We ran DFT-r2SCAN on Y$_{2}$VAsO$_{8}$ [No. 82] and found that its length of lattice vector a is 5.020 Å, its lattice constant c is 11.20 Å, its mass density is 5.081 g/cm³ and its average distance from each atom to its closest neighbor is 1.822 Å.

When BaCdZn2 [R3m] is calculated with PET-MAD-S 1.6 (machine-learned potential), the V/N is 27.1 Å³/atom.

We ran DFT-PBEsol on KLiInAs [No. 160] and found that its calculated direct gap E$_{g}$,dir is 0.722 eV.

We ran DFT-HSE06 on TiNb$_{3}$P$_{4}$ [No. 25] and found that its V/N is 14.9 Å³/atom.